Calculated properties

Formula, Symmetry, experimental value, Method, Remark, Calculated band gap [eV]
C17H15ClN2O5, #2, -, HSE06, -, 2.79
Na3PuO4, #65, -, HSE06, -, 3.14
C9H10EuNO12, P-1, -, r2SCAN+rVV10, -, 0.59
Sr2CePuN4, #10, -, HSE06, -, 1.35
orange HgI2, P42/nmc, "HgI2 (α, tetragonal): band gap = 2.13 eV (direct)", r2SCAN+rVV10, -, 1.60
ScRh3P2, #12, -, r²SCAN, -, 0.00
H2Si2O3, #148, -, HSE06, -, 8.09
W2Mn5SiB2, P4/mbm, -, r²SCAN, -, 0.00
CsPb2F7, #65, -, HSE06, -, 0.00
Co2InSnO6, #146, -, HSE06, -, 3.21
NaYbCu2F8, I422, -, r²SCAN, -, 0.93
K3AuS13, #13, -, r2SCAN+rVV10, -, 0.93
AgCrF6, P-1, -, HSE06, -, 2.46
ScCoNiSi2, #119, -, HSE06, -, 0.00
Ac(NO3)(OH)2, #4, -, HSE06, -, 5.15
NbSeO5, #1, -, HSE06, -, 4.20
MnAlGeO5, #58, -, HSE06, -, 3.74
CaFeF4, #140, -, HSE06, -, 4.07
Cs2Pm2ZrSe6, #12, -, HSE06, 4f levels left out, 2.23
KLuTe2, #194, -, HSE06, -, 2.01
AgPbAsS3, P21/c, -, r²SCAN, -, 1.58
Gd2OsIrP2O2, P-4m2, -, HSE06, -, 0.00
C7H4N2O2Se, P21, -, HSE06, -, 2.69
Ba2Pt6GaAs, #166, -, r²SCAN, -, 0.00